DFT results

At the r2SCAN+rVV10 level, FrBa2BiAt2 [P-3m1] shows a magnetic moment of 0.00 μB/atom. According to HSE06 hybrid DFT, cesium tetrachloroaurate (CsAuCl4) [C2/c] has a calculated least direct gap of 3.09 eV. According to DFT (PBE), BiTaO3S [P2_1/m] has a calculated least direct gap of 1.59 eV. According to r2SCAN meta-GGA, NbPtBe [Pnma] has a density of 12.09 g/cm³, an energy above competing phases of -22 meV/atom, a cohesive energy of 5.97 eV/atom and a states at Fermi level of 0.62 per eV per atom.